* Pd8CuIn2 in C2/m, no. 12, (100) facet, 6.7 Å film: r2SCAN density of states N(E) averaged over approximately EF ± 0.2 eV 0.624 states/eV per atom
* Ir2Rh in Immm, no. 71: HSE06 density of states N(E) averaged over approximately EF ± 0.4 eV 0.735 states/eV per atom